We ran ωB97M-V//ωB97X-D3(BJ) on the gas-phase dissociative electron attachment e⁻ + EtC≡CEt → CH3CH2CCCH2 + CH3⁻ (parent molecule: 3-hexyne) (remark: not checked against measurements) and found that its thermochemical threshold at 0 K is 3.21 eV.
We ran PBE0-D3(BJ)/SMD//B3LYP-D4 on SiF2(OSiH3)2 + H3PO4 → SiF2(OSiH3)(OP(O)(OH)2) + SiH3(OH) in water (undissociated solutes at 1 mol L⁻¹ in pure water, no explicit solvent molecules) (remark: checked against only a few measurements) and found that its reaction Gibbs energy ΔrG at 25 °C is 22.9 kJ mol⁻¹.
We ran r²SCAN+rVV10 on one CO molecule in organosilicate glass (SiCOH) with one methyl group to three Si (modelled as Si30C10O55H30) (remark: not checked against measurements; the glass is a bond-switching model; in some cells a lower site may be missing) and found that its dissolution energy at the most favourable site (referenced to the free gas, negative for binding, 5-cell median) is -0.26 eV and its median of the minimum-energy-site solution energies of 5 cells (ZPVE included, free gas as reference, negative means bound) is -0.24 eV.
When the step ScBr* + H* → Sc* + HBr* on the Al/Sc-terminated Al3Sc(111) surface is calculated with RPBE//rev-vdW-DF2 (remark: no saddle, and the path may rise further), the peak energy of the proposed reaction pathway with respect to the separately adsorbed reactants is 2.74 eV.
We ran harmonic transition-state theory on optB88-vdW//rev-vdW-DF2 on the reaction MoH2Cp2* + H* → MoH2(Cp)* + CpH* on Mo(321) (remark: the same calculation in rev-vdW-DF2 missed its lab check on barriers; only an estimate, as no saddle converged) and found that its 200 °C forward rate constant per site at unit coverages, log10(k/s⁻¹) is -5.8, its 300 °C forward rate constant per site at unit coverages, log10(k/s⁻¹) is -2.6, its 400 °C forward rate constant per site at unit coverages, log10(k/s⁻¹) is -0.4 and its log10 of the reverse rate constant in s⁻¹ at 300 °C, per site at unit coverages is -5.5.
We ran HSE06 ΔSCF on r²SCAN+rVV10 geometries on a Cl atom (no bond to the surface; accepting 3 H bonds from O) of reacted SiMe3Cl (split into C3H9Si (on O) and Cl (with no bond to the surface)) on Al2O3 (amorphous, 7.2 surface OH per nm²) (surface coverage 0.90 nm⁻²) (remark: its lab check passed, but had no case like this; one small patch, and a learned potential made the glass; the surface is metastable, as it has a lower form; other products may be lower) and found that its EB(Cl 2p3/2) (adsorbate-free surface E_vac = 0, calibrated to one experimental line) is 203.11 eV.
We ran r2SCAN meta-GGA on Ge on Si's site next to interstitial Na in diamond cubic Si (Fd-3m) (charge +1) (remark: such values missed their lab check; one k-point can split like atoms by about 0.3 eV; the frozen core may make Si's shifts 10 to 20% too large) and found that its initial-state Si 2p core-level binding-energy shift relative to the perfect crystal, averaged over 3 atoms 2.3 Å from the defect center is 0.47 eV, its initial-state Si 2p core-level binding-energy shift relative to the perfect crystal, averaged over 3 atoms 3.2 Å from the defect center is 0.55 eV, its Si 2p EB(defective) − EB(pristine) in the initial-state picture for an atom 3.6 Å from the defect centre is 0.37 eV, its initial-state Si 2p core-level binding-energy shift relative to the perfect crystal, averaged over 3 atoms 3.7 Å from the defect center is 0.44 eV, its Si 2p EB(defective) − EB(pristine) in the initial-state picture for an atom 4.0 Å from the defect centre is 0.24 eV and its initial-state Si 2p core-level binding-energy shift relative to the perfect crystal, averaged over 3 atoms 4.8 Å from the defect center is 0.22 eV.
We ran CCSD(T)//PBE0-D3(BJ) on the gas-phase reaction Co(MeCp)(C2H4)2 → Co(MeCp)(C2H4) + C2H4 (remark: a large T1 diagnostic) and found that its bond dissociation enthalpy (BDE) at 298 K is 119.9 kJ mol⁻¹.
We ran transition-state theory on optB88-vdW//r²SCAN+rVV10 on tetrakis(dimethylamido)titanium adsorbed on a full inhibitor layer of bis(dimethylamino)dimethylsilane (bound by SiMe2(NMe2)2 → SiC6H17N2* + ½ H2; 1.9 per nm²) on bare Ru(0001) surface (1.57 nm² supercell) (remark: not checked against measurements; with estimated vibrations) and found that its common logarithm of k_des in s⁻¹ for the molecularly adsorbed species leaving intact at 150 °C is 10.2, its common logarithm of k_des in s⁻¹ for the molecularly adsorbed species leaving intact at 250 °C is 11.8 and its common logarithm of k_des in s⁻¹ for the molecularly adsorbed species leaving intact at 350 °C is 13.0.
We ran HSE06 ΔSCF on r²SCAN geometries on the O atom (of those within 4 Å) whose 1s level changes most at an O vacancy holding one H (charge -1; with two electrons trapped on metals) in a-InGaZnO4 at a low density of 5.24 g/cm³ (remark: not checked against measurements; a learned potential made the glass; without the cell's charged background, about 0.2 eV higher per unit of positive charge; some sites may ionize in a larger cell; some sites include a lasting rearrangement of the glass; most sites are probably less stable than at charge +1) and found that its avg. ΔBE(O 1s) (4 sites bonded to 1 In + 1 Ga + 1 Zn, vs. mean O BE of the defect-free film) is -0.37 eV.
We ran r²SCAN-D4//ωB97X-D3(BJ) on the reactant complex of the gas-phase oxidative addition Ir(C2H4)Cp + HI → IrH(C2H4)CpI (2S+1 = 1) (remark: not checked against measurements) and found that its ΔH(298 K) relative to separated reactants is -76.8 kJ mol⁻¹.
We ran harmonic transition-state theory on rev-vdW-DF2 on the elementary step cyclo[C(CHCH3)CHCHCHCH]* + O* -> cyclo[C(CHCH2)CHCHCHCH]* + OH* on the Ir(111) surface (remark: this method missed its lab check on barriers; a lower path, on which other bonds change too, may exist) and found that its 200 °C forward rate constant per site at unit coverages, log10(k/s⁻¹) is -2.3, its 300 °C forward rate constant per site at unit coverages, log10(k/s⁻¹) is 0.5, its 400 °C forward rate constant per site at unit coverages, log10(k/s⁻¹) is 2.4 and its log10 of the reverse rate constant in s⁻¹ at 300 °C, per site at unit coverages is 1.9.
We ran B2GP-PLYP-D3(BJ)//ωB97X-D3(BJ) on electron-impact dissociative attachment of VO2Br gas forming VOBr and O⁻ (remark: not checked against measurements) and found that its thermochemical threshold at 0 K is 4.77 eV.
When a complex of an O vacancy and In on the Hf site in monoclinic hafnium oxide (charge -2, spin 1/2, on the O site with 3 Hf at a mean 2.08 Å, about C1 symmetry, nucleus: Hf with 7 O at 2.05 to 2.23 Å, 3.42 Å from the atom with the most spin) is calculated with DD-PBE0 on HSE06 geometries (remark: hardly checked against measurements for such a metal; the orbital term is left out, and may be large; the isotropic part lacks core polarization), the A_iso(¹⁷⁷Hf) is 22.2 MHz and the ¹⁷⁷Hf anisotropic hyperfine parameter b (A∥ = a + 2b) is -0.67 MHz.
When a single Al adatom at a B step (with a triangular microfacet) of Al(111) is calculated with transition-state theory on r²SCAN+rVV10 (remark: this method missed its lab check on barriers), the jump rate per path parallel to the step at its foot, 25 °C is 78000 s⁻¹, the jump rate per path parallel to the step at its foot, 100 °C is 2.8e+06 s⁻¹, the jump rate per path parallel to the step at its foot, 250 °C is 1.6e+08 s⁻¹ and the jump rate per path parallel to the step at its foot, 400 °C is 1.5e+09 s⁻¹.
We ran rev-vdW-DF2 on Al(CH3CH(CH2)CH3)2I* → Al(CH3CH(CH2)CH3)2* + I* on the Al-terminated Al3Ti(110) surface (remark: this method puts whole depositions too far uphill) and found that its ΔE of reaction with adsorbates at infinite separation is -0.15 eV.
When the gas-phase dissociative ionization e⁻ + HNO → NO⁺ + H + 2 e⁻ is calculated with B2GP-PLYP-D3(BJ)//ωB97X-D3(BJ) (remark: not checked against measurements), the thermochemical threshold at 0 K is 11.17 eV.
When the pre-reaction complex of the gas-phase addition MoOCl3 + NH3 → Mo(NH2)(OH)Cl3 (multiplicity = 2) is calculated with PBE0-D3(BJ)//ωB97X-D3(BJ) (remark: not checked against measurements), the ΔH(298 K) relative to separated reactants is -126.9 kJ mol⁻¹.
We ran r2SCAN meta-GGA on N on O's site in amorphous In-Ga-Zn oxide (In:Ga:Zn = 2:1:3) (charge -1, as a nitride ion, with N bonded to Zn at 1.91 Å, Zn at 1.93 Å, In at 2.03 Å, In at 2.15 Å) (remark: a learned potential made the glass) and found that its highest harmonic wavenumber of the defect with the host atoms frozen is 713 cm-1 and its net Bader charge of that nitrogen atom is -1.52 e.
We ran rev-vdW-DF2 with HSE06 band edges on Ba on Ga's site in CuAu-ordered GaAlAs2 (P-4m2) (an ordered alloy, with the pure elements as reservoirs) (remark: not converged with the cell's size; not checked against measurements) and found that its ΔHf (EF = E_VBM + Eg/2) is 1.30 eV and its preferred defect charge q with the electron chemical potential at mid-gap is -1 e.
When an antipolar o-ZrO2 (100) film (Pbca, freestanding, 6 cation layers thick) (indexed using lattice constants 10.1 × 5.3 × 5.1 Å, O-to-N exchange, 1 × (3 O out, 2 N in) per face per lateral cell of 27 Å²) is calculated with one-shot HSE06 on r²SCAN+rVV10 orbitals and geometries (remark: not checked against measurements; the k-mesh can miss a band edge), the average bulk-based EA of the two surfaces is 1.31 eV.
When the gas-phase dissociative ionization e⁻ + Me2SO2 → CH3SO2CH2 + H⁺ + 2 e⁻ (parent molecule: dimethyl sulfone) is calculated with PBE0-D3(BJ)//ωB97X-D3(BJ) (remark: not checked against measurements), the thermochemical threshold at 0 K is 17.93 eV.
When an O atom (bonded to 1 In and 3 Zn; 3.74 Å from the defect) at an O vacancy holding two H (charge +2; as one H on metal and a hydroxyl; the missing O was bonded to 2 In and 1 Ga; nearest metals In at 2.1 Å, In at 2.4 Å, Ga at 2.4 Å, Ga at 3.2 Å and Zn at 3.5 Å) in amorphous In-Ga-Zn-O (In:Ga:Zn = 3:1:2) is calculated with HSE06 on r²SCAN geometries (remark: such values missed their lab check; a learned potential made the glass), the ¹⁷O quadrupolar coupling constant C_Q is 2.99 MHz.
We ran HSE06//r²SCAN+rVV10 on fluorinated ZnO(10-10) (wurtzite, rearranged, with F) + 6.0 adsorbed HF per nm² (1.34 nm² surface cell) (remark: a rebuilt layer, which a real surface needn't reach) and found that its vacuum level offset between the modified and unmodified surfaces (modified minus unmodified), referenced to the bulk-like region of the slab is -0.39 eV.
When an O atom (bonded to 3 Ga; 2.44 Å from the defect) at an O vacancy holding two H (charge +2; as one H on metal and a hydroxyl; the missing O was bonded to 4 Ga; nearest metals Ga at 1.8 Å, Ga at 2.0 Å, Ga at 2.2 Å, Ga at 2.2 Å and Ga at 3.3 Å) in amorphous In-Ga-O with In:Ga = 1:2 is calculated with HSE06 on r²SCAN geometries (remark: such values missed their lab check; a learned potential made the glass), the ¹⁷O quadrupolar coupling constant C_Q is 5.59 MHz.
When an ordered monolayer of the thiol C4H10S (R-SH → RS* + ½ H2, R = butyl) on bare Ag(111) (4.63 molecules per nm², 1 per cell) is calculated with BEEF-vdW on rev-vdW-DF2 geometries (remark: this kind of calculation missed its lab check; without the metal adatoms that real thiolates bind; such changes were mostly too negative), the work-function modification Δϕ due to the coating is -0.32 eV.
We ran RPBE ΔSCF on r²SCAN+rVV10 geometries on a Cl atom (in Cl4Mo; bonded to Mo, and to 3 W of the surface; one of 2 alike) of the adsorbed product of the step MoCl5 → MoCl4* + Cl* on bare W(110) (coverage 0.88 per nm²) (remark: not checked against measurements; the product may have lower forms) and found that its Cl 2p3/2 binding energy shift relative to Cl bonded to H in gas-phase HCl (work function of the adsorbate-free surface added) is -3.07 eV.
When cation-codoped polar orthorhombic Hf0.5Zr0.5O2 containing Ga (12.5% of cation sites) and Nb (12.5% of cation sites) (unstressed, disorder represented by a single Hf12Zr12Ga4Nb4O64 quasirandom cell) is calculated with r2SCAN meta-GGA (remark: not checked against measurements; the polar phase is strongly distorted; uncertain, as one strain is very soft), the Hill-averaged bulk modulus is 129 GPa and the Hill shear modulus, GH is 66 GPa.
We ran HSE06 hybrid DFT on interstitial C next to interstitial O in 4H-SiC (P63mc) (4H polytype, charge +1, spin 1/2, about Cs symmetry, nucleus: C with 4 Si at 1.79 to 1.91 Å, 2.85 Å from the atom with the most spin, mean of 2 alike) and found that its isotropic ¹³C hyperfine coupling constant is 24.2 MHz, its dipolar ¹³C hyperfine coupling constant T (A∥ = a_iso + 2T) is 3.14 MHz, its integrated spin magnetization in the atom's Voronoi volume is 0.029 electrons, its local s-channel spin population (PAW-sphere projection) is 0.004 electrons and its net p-electron spin within the atom's projector augmented-wave sphere is 0.015 electrons.
We ran r²SCAN+rVV10 on the reaction O-H* + HfCl4 → O-HfCl3* + HCl at a full inhibitor layer of butyltrihydroxysilane (bound by Si(nBu)(OH)3 + H* → SiC4H11O2* + H2O; 2.8 per nm²) on amorphous SiO2 with 4.1 OH per nm² (1.45 nm² cell) (remark: one patch of a glass that a learned potential made; the slab has a lower form) and found that its length of the reacting H–Cl bond in the transition-state structure is 1.39 Å, its length of the reacting Hf–O bond in the transition-state structure is 2.11 Å, its length of the reacting O–H bond in the transition-state structure is 1.47 Å and its length of the reacting Hf–Cl bond in the transition-state structure is 2.79 Å.
When the gas-phase dissociative electron attachment e⁻ + InCl2(dmp) → InCl2⁻ + dmp (dmp: 3-dimethylaminopropyl) is calculated with PBE0-D3(BJ)//ωB97X-D3(BJ) (remark: not checked against measurements), the thermochemical threshold at 0 K is 0.18 eV.
When the reaction H2O* + F* → HF* + OH* on Cu(111) is calculated with optB88-vdW//rev-vdW-DF2 (remark: not checked against measurements), the ΔE of reaction with adsorbates at infinite separation is 0.27 eV.